| crystal | case | method | remark | segregation energy relative to a substitutional site in bulk CoSi<sub>2</sub> (negative = favorable segregation) [eV] |
|---|---|---|---|---|
| Ni substituting for Si at the Σ11 (113)[1-10] symmetric tilt grain boundary in fluorite CoSi2 | substituting on the most compressed Si site, one solute atom per 0.94 nm² | r2SCAN | not checked against measurements | -1.45 |